Formula  Symmetry  Method  N(EF) with SOC [per eV per atom]
Ba2Mg3Au2  C2/m  r2SCAN  0.63
La6Bi2As3Te  C2/m  r²SCAN+rVV10  0.24
Ag2SnV3S6  P-62m  r2SCAN  0.57
MgPd6Sb2  P-62m  r2SCAN  0.35
Y5Ni2Sb  I4/mcm  r2SCAN  0.81
Pa3Pu2O9  I-4m2  r2SCAN  0.73
La3Pd2Sn4  C2/m  r2SCAN  0.52
Y3IrGa5  P-62m  r2SCAN  0.29